Calculated properties

NbF5 + CH3C(O)OH → Nb(CH3C(O)O)F4 + HF (protonolysis, gas phase) was studied in transition-state theory with Eckart tunneling on r²SCAN-D4//ωB97X-D3(BJ) (remark: the same calculation in ωB97M-V missed its lab check on rates; overstated, as the saddle lies below the reactants), where its log10 of the high-pressure-limit rate constant (cm³ molecule⁻¹ s⁻¹) at 100 °C equals -13.6, its log10 of the high-pressure-limit rate constant (cm³ molecule⁻¹ s⁻¹) at 200 °C equals -13.8, its log10 of the high-pressure-limit rate constant (cm³ molecule⁻¹ s⁻¹) at 300 °C equals -14.0 and its log10 of the high-pressure-limit rate constant (cm³ molecule⁻¹ s⁻¹) at 400 °C equals -14.0.

Within DD-r²SCAN, a tin atom occupying a zirconium lattice site in monoclinic ZrO2 (P2_1/c) (total magnetization (μB): 0 for q = 0, 1 for q = -1) (remark: one charge is never the lowest (negative U)) is found to have a mass-weighted displacement ΔQ between charge states 0 and -1 of 2.01 amu^½ Å and a largest atomic displacement between the 0 and -1 charge states of 0.22 Å.

Within harmonic transition-state theory on RPBE//rev-vdW-DF2, the reaction RuCl2(CO)3* → RuCl(CO)3* + Cl* on Ru(0001) precovered with 3.9 Cl per nm² (1.02 nm² cell) (remark: any barrier to entering the layer is left out; may be too fast, as any rise to the separated fragments isn't counted) is found to have a log10 of the reactive sticking probability at 300 °C, assuming no blocking by the layer of 0.0.

Sb interstitial in a-Ti37Al27C36 (largest interstitial voids as initial sites, relaxed, arithmetic mean over sites) was studied in r²SCAN (remark: this method missed its lab check; a learned potential made the glass; other atoms move most in some hops; single hops understate the barrier to diffusion), where its energy barrier of the most facile single hop equals 1.82 eV.

An In atom (bonded to 5 O; 3.38 Å from the defect) at an O vacancy (charge 0; the missing O was bonded to 3 In; nearest metals In at 1.9 Å, In at 2.0 Å, In at 2.3 Å, In at 2.5 Å and In at 3.4 Å) in amorphous In2O3 was studied in r²SCAN (remark: not checked against measurements; a learned potential made the glass; it may ionize in a larger cell; includes a lasting rearrangement of the glass; with the core hole its sign may differ), where its ΔE_B(In 1s, initial state) with respect to the pristine-film In average equals 0.38 eV and its In 1s binding energy shift without final-state effects, relative to the same atom in the absence of the defect equals 0.26 eV.

a shorted capacitor of polar (Pca21) Hf0.5Zr0.5O2 (001) between Ti-ended TiN(111) electrodes (8 cation planes thick, ordered alloy, rock-salt TiN strained to fit the film, abrupt single-domain model, polarization counted from cubic fluorite, with Al in place of the metal of the electrode's first plane at its top interface, polarized away from the top interface) was studied in r²SCAN+rVV10 (remark: the same calculation in HSE06 missed its lab check; the film became distorted at an interface), where its electron barrier height for polarization directed away from the interface equals 0.81 eV, its electron Schottky barrier height with polarization pointing toward the interface equals 0.37 eV, its φ_Bp at the interface where P points from the electrode into the film equals 3.77 eV and its hole injection barrier at the electrode to which the polarization points equals 4.20 eV.

Within TASK, a silicon dangling bond bonded to three N with P substituted for the silicon atom, near the interface of Si3N4 on the polar faces of Al0.25Ga0.75N (a-Si3N4/Al0.25Ga0.75N(000-1) N-face, interface 2, 5.1 Å into the a-Si3N4) (remark: one site in one model; the same calculation in HSE06 missed its lab check) is found to have a 0/-1 trap level above the Al0.25Ga0.75N valence band edge of 3.02 eV and a -1/-2 trap level above the Al0.25Ga0.75N valence band edge of 3.48 eV.

Within PBE0-D3(BJ)/SMD//B3LYP-D4, the SiF3-N(SiH3)2 + H3PO4 reaction in water (Si–N bond breaking, silicon nitride cluster model) (with 4 extra explicit water molecules and 1 M etchant, via an associative route) (remark: this method missed its lab check) is found to have a Gibbs energy ΔG of the post-reactive complex relative to the reactants at infinite separation (25 °C) of -10.4 kJ/mol.